Simulation summary

We ran r²SCAN on the calcium ruthenium oxide Ca4RuO6 [R-3c, No. 167] and found that its E_form is -2.68 eV per atom.
When YAgIn2 intermetallic [I4/mmm, No. 139] is calculated with phonons alone in r²SCAN, at 300 K, the electron λ_mfp(300 K) is 11.4 nm.